| crystal | symmetry | system | functional | remark | reorganization energy in charge state +2, from the optimized geometry of charge state +1 [eV] | reorganization energy in charge state +1, from the optimized geometry of charge state +2 [eV] |
|---|---|---|---|---|---|---|
| ZnGaInO4 | P2/m | pair made of a substitutional N impurity at the O site and a substitutional Li impurity at the Zn site, ordered cation arrangement, at the O site with 2 Ga and 2 Zn nearest neighbours, mean distance 2.03 Å, net magnetization 2 μB in charge state +2 and 1 μB in charge state +1, metastable structure in charge state +1 | HISS | one charge is never the lowest (negative U); such values missed their lab check | 1.66 | 1.65 |